Q: What does TASK give for an O vacancy with added N near the interface of amorphous SiO2 on amorphous InGaZnO4 (model 2) (2.3 Å into the amorphous InGaZnO4 from interface 1) (remark: one site in one model; one charge is only metastable; the glass itself may hold the carrier; includes a wider rearrangement of the stack; an unsure charge correction; the same calculation in HSE06 missed its lab check)?
A: The transition level above valence band of amorphous InGaZnO4 (+3/+2) is -0.21 eV.

Task: estimate the DFT-r2SCAN result for C on O's site with added H near the interface of amorphous Al2O3 on amorphous InGaZnO4 (0.1 Å into the amorphous InGaZnO4 from interface 2) (remark: one site in one model; one charge is only metastable; the glass itself may hold the carrier; the passivant doesn't stay bonded at the defect; the defect moves or rebonds away from this site; includes a wider rearrangement of the stack; an unsure charge correction; its depth differs with its charge; the same calculation in HSE06 missed its lab check).
Answer: transition level above valence band of amorphous InGaZnO4 (+7/+3) 1.54 eV